GeNbO (Cmcm, No. 63) | DFT (r2SCAN) | mean atomic volume 14.2 Å^3/atom
Na$_{3}$LiFe$_{4}$O$_{12}$ (R3, No. 146) | hybrid DFT (HSE06) | calculated band gap 2.56 eV
CsK$_{4}$GeO$_{4}$(NH$_{2}$) (C2, No. 5) | DFT (r2SCAN) | E$_{f}$ -1.33 eV atom⁻¹
LaW$_{4}$N$_{5}$ (P4/mmm, No. 123) | DFT (r2SCAN) | mean atomic volume 12.5 Å^3/atom
NaCdBi (Pnma), (112) surface | r2SCAN+rVV10 | electron work function 3.88 eV
DyFeO$_{3}$ (R3c, No. 161) | DFT (r2SCAN) | K$_{0}$ 150 GPa
V$_{6}$MnSn (Pm-3, No. 200) | DFT (r2SCAN) | shear modulus 90 GPa | elastic modulus 227 GPa
Cu2FeRh3O7 (P-1) | r2SCAN+U | stabilisation energy of the lowest-energy order found (collinear or non-collinear) with respect to the candidate's own magnetic order 0.0 meV per magnetic atom | energy gain of noncollinear order at fixed geometry 0.0 meV per magnetic atom | energy gain of noncollinear order over the lowest collinear state 0.0 meV per magnetic atom | energy gain of noncoplanar order over the lowest coplanar or collinear state 0.0 meV per magnetic atom | ΔE = E(FM) − E(lowest order, noncollinear included) 144 meV per magnetic atom | net magnetization μ₀M with unconstrained spin directions 0.00 T
AlHf$_{2}$O$_{3}$ (P-1, No. 2) | DFT (r2SCAN) | mean atomic volume 13.2 Å^3/atom
Cu2Hg2O5 (P42/m) | r2SCAN+rVV10 (remark: the magnetic order is undecided) | magnetization M 0.00 Bohr magnetons per atom
RhOF (Pmn2$_{1}$, No. 31) | DFT (r2SCAN) | magnetization M 0.00 Bohr magnetons per atom
CoGaNbS5 (P-3m1) | r2SCAN+rVV10 (remark: the magnetic order is undecided) | max. atomic moment 0.37 Bohr magnetons | μ_0M_s 0.05 T | spin polarization ratio at the Fermi energy (absolute value) 73 % | energetic preference for ferromagnetism over the lowest-lying alternative ordering 0.0 meV per magnetic atom
AgMg$_{2}$InTe$_{4}$ (I-4, No. 82) | r2SCAN+rVV10 | magnetization M 0.00 Bohr magnetons per atom
Ni$_{2}$HfO$_{4}$ (P-4m2, No. 115) | r2SCAN+U | theoretical density 7.61 g cm⁻³ | signed distance to the hull of all other phases (positive above) 54 meV per atom
Sn2O (P21/c) | r2SCAN+rVV10 | E$_{f}$ -0.90 eV atom⁻¹
SnSb$_{2}$Se$_{3}$S (Immm, No. 71) | r2SCAN+rVV10 | mean atomic volume 26.0 Å^3/atom
HgF$_{2}$ (Fm-3m, No. 225), (111) surface plane | DFT (r2SCAN) | ionization potential 8.14 eV
Sn$_{3}$O$_{4}$ (C2/m, No. 12) | r2SCAN+rVV10 | shear modulus 31 GPa | elastic modulus 74 GPa
ZnFeInO$_{4}$ (P2$_{1}$/m, No. 11) | r2SCAN+U | magnetization M 0.00 Bohr magnetons per atom
CoNiGe (Pnma), (101) surface | DFT (r2SCAN) | electron work function 4.61 eV
Hf$_{3}$B (Pmc2$_{1}$, No. 26) | DFT (r2SCAN) | mean atomic volume 17.7 Å^3/atom
Be$_{3}$Zn$_{3}$P$_{4}$ (Pmm2, No. 25), (011) surface plane | DFT (PBEsol) | surface energy 0.59 J/m2
MnAl$_{3}$Ge (P-1, No. 2), no spin | DFT (r2SCAN) | mean atomic volume 14.7 Å^3/atom
YSn$_{2}$S$_{3}$Cl (Cm, No. 8) | r2SCAN+rVV10 | mean atomic volume 26.2 Å^3/atom